Li2Mo3S4 in P1 | AMSET (on r²SCAN's bands) | electron mobility μn in the solar cell: 33.7 cm² V⁻¹ s⁻¹ | hole mobility (μh) of the cell's absorber: 12.8 cm² V⁻¹ s⁻¹